DFT results

According to r²SCAN, CaMg2Hf9C3 (P-3m1) has a ρ_calc of 10.07 g/cm^3, a ⟨dNN⟩ of 2.465 Å, a cell parameter a of 6.461 Å, a cell parameter along the c axis of 7.897 Å and an average distance from the C site to its 6 nearest neighbors of 2.283 Å. According to r²SCAN, Rh4NiAuZn6 (I4/mmm) has a ρ_calc of 10.90 g/cm^3, a ⟨dNN⟩ of 2.575 Å, a cell parameter a of 4.264 Å, a cell parameter along the c axis of 17.76 Å and an average distance from the Au site to its 8 nearest neighbors of 2.623 Å. According to r²SCAN, La4Al3Cd (C2/m) has a ρ_calc of 5.722 g/cm^3, a ⟨dNN⟩ of 3.029 Å, a cell parameter a of 7.923 Å, a lattice constant b of 9.458 Å, a cell parameter along the c axis of 5.801 Å and an angle β between the conventional lattice vectors a and c of 90.17 degrees. At the r²SCAN level, Mo3Fe (Pm-3n) shows a ρ_calc of 9.694 g/cm^3, a ⟨dNN⟩ of 2.523 Å, a cell parameter a of 4.901 Å and an average distance from the Mo site to its 14 nearest neighbors of 2.848 Å.